First-principles data

According to PBE0-D3(BJ)//ωB97X-D3(BJ), the gas-phase dissociation BH(OMe) → BH + OCH3 (remark: not checked against measurements) has a bond dissociation energy at 0 K of 5.26 eV.